{"compound": "Al6 Co1 Ni1", "space_group": "R3m", "system": "(11-20) surface, 6.9-Å-thick slab", "method": "r2SCAN+rVV10", "net magnetic moment [μB/atom]": 0.28}
{"compound": "Mn2 Nb1 Zr1", "space_group": "P4/mmm", "system": "(110) surface, 4.3-Å-thick slab", "method": "r2SCAN", "net magnetic moment [μB/atom]": 0.92}
{"compound": "Co1 Pt2", "space_group": "P-62m", "method": "HISS", "remark": "doubtful: the run may have ended in a false, metastable or unconverged electronic or spin state", "net magnetic moment [μB/atom]": 1.00}
{"compound": "Ba2CrNbO6", "space_group": "Fm-3m", "method": "PBEsol", "remark": "not the ground state", "net magnetic moment [μB/atom]": 0.30}
{"compound": "MnFe6Ge6", "space_group": "P6/mmm", "system": "(10-11) surface, 11.3 Å film", "method": "r2SCAN", "net magnetic moment [μB/atom]": 1.40}
{"compound": "Cr1 F6 Sr1", "space_group": "R-3m", "system": "(11-20) surface, 3.6-Å-thick slab", "method": "vdW-DF2", "net magnetic moment [μB/atom]": 0.25}
{"compound": "CoPdNi2", "space_group": "P3m1", "system": "(11-20) surface, 3.9 Å film", "method": "HSE06", "remark": "doubtful: the run may have ended in a false, metastable or unconverged electronic or spin state", "net magnetic moment [μB/atom]": 1.07}
{"compound": "Mn1 S4 Ti1", "space_group": "P2/m", "system": "freestanding sheet, 2-layer-thick film", "method": "rVV10", "net magnetic moment [μB/atom]": 0.49}
{"compound": "B1 Co6 Si2", "space_group": "P-62m", "method": "MGGAC", "net magnetic moment [μB/atom]": 0.79}
{"compound": "Fe2 Pt3 V1", "system": "film, in (110) orientation,, thickness ≈ 8 Å, indexed as {110} in the underlying tetragonal cell, Mn substituted for the outermost Fe", "method": "PBEsol", "remark": "doubtful", "net magnetic moment [μB/atom]": 1.10}
{"compound": "O3-cobalt dioxide", "system": "freestanding sheet, 1 layer thick", "method": "PBEsol+SOC", "net magnetic moment [μB/atom]": 0.33}
{"compound": "Ni8 Ti1", "space_group": "I4/mmm", "system": "(100) surface, 11.1-Å-thick slab", "method": "PBEsol", "net magnetic moment [μB/atom]": 0.31}
{"compound": "chromium aluminum carbide", "space_group": "R3m", "system": "(11-20) surface, 5.6-Å-thick slab", "method": "PBEsol", "net magnetic moment [μB/atom]": 0.49}
{"compound": "Ag1 Al1 Fe1 Ga1 Rh4", "space_group": "I-4m2", "method": "r2SCAN", "net magnetic moment [μB/atom]": 0.61}
{"compound": "Co5 Mo1 Nb1 Pt1", "space_group": "P1", "method": "PBEsol", "net magnetic moment [μB/atom]": 0.22}
{"compound": "Ti2Cr2CN3", "space_group": "R-3m", "method": "LDA", "net magnetic moment [μB/atom]": 0.00}
{"compound": "TiVN", "space_group": "P3m1", "system": "(11-20) surface, 7.2 Å film", "method": "r2SCAN", "net magnetic moment [μB/atom]": 0.19}
{"compound": "Fe2 La1 Si1", "space_group": "R3m", "system": "(11-20) surface, 7.8-Å-thick slab", "method": "r2SCAN", "net magnetic moment [μB/atom]": 0.99}
{"compound": "Fe2 Ni6 Pd1", "space_group": "C2/m", "method": "r2SCAN", "net magnetic moment [μB/atom]": 1.15}
{"compound": "B3 C2 Gd2", "space_group": "Cmmm", "system": "(010) surface, 20.5-Å-thick slab", "method": "HSE06", "net magnetic moment [μB/atom]": 2.07}
{"compound": "Fe3 Pd5", "space_group": "P4/mmm", "method": "PBEsol", "net magnetic moment [μB/atom]": 1.33}
{"compound": "Ir1 Ni5", "space_group": "Amm2", "method": "PBEsol", "net magnetic moment [μB/atom]": 0.61}
{"compound": "Co4 Mn2 Pd3", "space_group": "C2/m", "method": "PBEsol", "net magnetic moment [μB/atom]": 1.63}
{"compound": "Cu1 Sb2 U1", "space_group": "P4/nmm", "system": "(101) surface, 7.8-Å-thick slab", "method": "HSE06", "net magnetic moment [μB/atom]": 0.70}
{"compound": "Co2 Sn3 V1", "space_group": "Cmmm", "method": "PBEsol", "net magnetic moment [μB/atom]": 0.31}
{"compound": "TiV2Mn", "space_group": "Immm", "system": "(100) surface, 4.4 Å film", "method": "PBEsol", "remark": "doubtful", "net magnetic moment [μB/atom]": 0.50}
{"compound": "As1 Fe3", "space_group": "P63/mmc", "method": "r2SCAN", "net magnetic moment [μB/atom]": 2.05}
{"compound": "Ge2 Lu1 Mn2", "space_group": "I4/mmm", "method": "PBEsol+SOC", "net magnetic moment [μB/atom]": 0.76}
{"compound": "Mn2Ta2O7", "space_group": "C2/m", "system": "(010) surface, 8.9 Å film", "method": "r2SCAN+rVV10", "remark": "not the ground state", "net magnetic moment [μB/atom]": 0.91}
{"compound": "Ta4TiVO12", "space_group": "Cm", "method": "BEEF-vdW", "net magnetic moment [μB/atom]": 0.24}
{"compound": "Cu1 Ni1", "system": "film, in (001) orientation,, thickness ≈ 8 Å, indexed as {10-11} in the underlying hexagonal cell, Co substituted for the outermost Cu", "method": "PBEsol", "net magnetic moment [μB/atom]": 0.72}
{"compound": "TaIr2", "system": "(010) film, about 12 Å thick, with Co for the outermost Ir", "method": "PBEsol", "net magnetic moment [μB/atom]": 0.09}